DFT results

We ran GGA-PBE on the (11-20) surface of ScInAl2N4 in R-3m (7.7 Å film) and found that its ⟨dNN⟩ is 2.038 angstrom, its slab thickness d between the centres of the outermost atoms is 6.753 angstrom and its minimum nearest-neighbour distance is 1.913 angstrom. When the (1 0 0) surface plane of TaNbCN in Imm2 (4.5 Å film) is calculated with GGA-PBE, the ⟨dNN⟩ is 2.106 angstrom, the slab thickness d between the centres of the outermost atoms is 2.810 angstrom and the minimum nearest-neighbour distance is 2.037 angstrom. We ran GGA-PBE on the (1 1 0) surface plane of niobium iron antimonide in F4̄3m (10.5 Å film) (remark: doubtful) and found that its ⟨dNN⟩ is 2.486 angstrom, its slab thickness d between the centres of the outermost atoms is 8.792 angstrom and its minimum nearest-neighbour distance is 2.376 angstrom. We ran GGA-PBEsol on the (11-20) surface of ZnSiN2 in R3m (9.2 Å film) and found that its ⟨dNN⟩ is 1.759 angstrom, its slab thickness d between the centres of the outermost atoms is 8.430 angstrom and its minimum nearest-neighbour distance is 1.639 angstrom. When the (0 0 1) surface plane of orthorhombic perovskite strontium hafnate in Pnma (8.6 Å film) is calculated with GGA-PBEsol, the ⟨dNN⟩ is 2.094 angstrom, the slab thickness d between the centres of the outermost atoms is 7.547 angstrom and the minimum nearest-neighbour distance is 1.914 angstrom. We ran PBE+D3(BJ) on an atomically thin sheet of Li₂ReCl₆ in R3̄ (1 layer) and found that its ⟨dNN⟩ is 2.406 angstrom, its vertical height h between the lowest and highest atoms is 2.745 angstrom and its lattice constant a is 6.167 angstrom. We ran GGA-PBEsol on the (0001) surface of beta-Si3N4 in P63/m (4.4 Å film) and found that its ⟨dNN⟩ is 1.676 angstrom, its slab thickness d between the centres of the outermost atoms is 3.634 angstrom and its minimum nearest-neighbour distance is 1.619 angstrom. We ran rev-vdW-DF2 on an atomically thin sheet of NiSnBr₆ in R3 (1 layer) and found that its ⟨dNN⟩ is 2.554 angstrom, its vertical height h between the lowest and highest atoms is 2.990 angstrom and its lattice constant a is 6.519 angstrom. We ran GGA-PBEsol on the (001) surface of TiAl in C2/m (8.6 Å film) and found that its ⟨dNN⟩ is 2.722 angstrom, its slab thickness d between the centres of the outermost atoms is 6.606 angstrom and its minimum nearest-neighbour distance is 2.710 angstrom. We ran GGA-PBE on the (112̄0) surface plane of AgIn in P6̄m2 (8.1 Å film) and found that its ⟨dNN⟩ is 2.878 angstrom, its slab thickness d between the centres of the outermost atoms is 6.643 angstrom and its minimum nearest-neighbour distance is 2.838 angstrom. When the (1 1 0) surface plane of NiFe in P4/nmm (7.0 Å film) is calculated with GGA-PBE, the ⟨dNN⟩ is 2.462 angstrom, the slab thickness d between the centres of the outermost atoms is 5.295 angstrom and the minimum nearest-neighbour distance is 2.443 angstrom. We ran GGA-PBEsol on the (1 0 0) surface plane of MnP-type nickel germanide (5.3 Å film) and found that its ⟨dNN⟩ is 2.329 angstrom, its slab thickness d between the centres of the outermost atoms is 4.662 angstrom and its minimum nearest-neighbour distance is 2.296 angstrom.